Calculated properties

crystal, space group, method, result
Rb3OsO5, Cmcm, r2SCAN, DOS effective mass md* of the conduction band 2.7 m_e; CB effective density of states at 300 K 1.1e+20 cm⁻³; ΔE to next CB (same spin) 0.14 eV; mh 27 m_e; hole DOS effective mass 15 m_e; effective density of states at the valence band edge at 300 K 1.5e+21 cm⁻³
Rb3ScO3, C2/m, r2SCAN, DOS effective mass md* of the conduction band 0.51 m_e; CB effective density of states at 300 K 9e+18 cm⁻³; energy difference between the first and second conduction bands 1.66 eV; mh 9.8 m_e; hole DOS effective mass 6.9 m_e; effective density of states at the valence band edge at 300 K 4.5e+20 cm⁻³
K2HgSnSe4, I-42m, r²SCAN+rVV10, DOS effective mass md* of the conduction band 0.84 m_e; CB effective density of states at 300 K 1.9e+19 cm⁻³; energy difference between the first and second conduction bands 1.06 eV; mh 1.2 m_e; hole DOS effective mass 3.1 m_e; effective density of states at the valence band edge at 300 K 1.4e+20 cm⁻³
β-lithium hexafluorovanadate(III), -, r²SCAN+U, DOS effective mass md* of the conduction band 25 m_e; CB effective density of states at 300 K 3.1e+21 cm⁻³; ΔE to next CB (same spin) 0.00 eV; spin splitting between the conduction band edges 1.25 eV; hole DOS effective mass 16 m_e; effective density of states at the valence band edge at 300 K 1.7e+21 cm⁻³